r2SCAN+rVV10 with HSE06 band edges gives Sr2PdO3(101) [Immm] on a MoSe2(0001) [P63/mmc] substrate a valence band discontinuity ΔEv (positive if higher in Sr2PdO3) of 0.158 eV and a conduction band discontinuity ΔEc (positive if higher in Sr2PdO3) of 0.787 eV.
r2SCAN+rVV10 with HSE06 band edges gives BaHBr(001) [P4/nmm] on a Si(100) [Fd-3m] substrate, fit 2 a valence band discontinuity ΔEv (positive if higher in BaHBr) of -1.84 eV and a conduction band discontinuity ΔEc (positive if higher in BaHBr) of 1.13 eV.
r2SCAN+rVV10 gives I4/mmm In(101) on P-6m2 WC(11-20) a work of interfacial separation of 2.46 J m-2, a shortest nearest-neighbor distance across the interface of 2.31 angstrom and a work function of In minus that of WC of -0.866 eV.
r2SCAN+rVV10 predicts that a film of NbN(10-12) [P-6m2] on Cu(100) [Fm-3m], fit 3 has a work of interfacial separation of 3.44 J m-2, a shortest nearest-neighbor distance across the interface of 2.51 angstrom and a work function of NbN minus that of Cu of -0.572 eV.
r2SCAN+rVV10 predicts that a film of CuGaS2(110) [I-42d] on CdS(110) [F-43m] has a work of interfacial separation of 0.512 J m-2, a shortest nearest-neighbor distance across the interface of 2.37 angstrom and an interface dipole (ID) of 0.373 eV.
r2SCAN+rVV10 predicts that a film of PbTe(110) [Fm-3m] on Y2SiO5(20-1) [C2/c], fit 3 has a work of interfacial separation of 0.685 J m-2, a shortest nearest-neighbor distance across the interface of 2.33 angstrom and an interface dipole (ID) of 0.992 eV.
r2SCAN+rVV10 predicts that a film of Rh(111) [Fm-3m] on NaI(110) [Fm-3m], fit 4 (remark: this method failed a lab check: work of separation) has a work of interfacial separation of 0.780 J m-2.
r2SCAN gives a (10-12)-oriented Mg2CdO3 surface (space group P-3m1) a surface energy σ of 0.9 J m-2.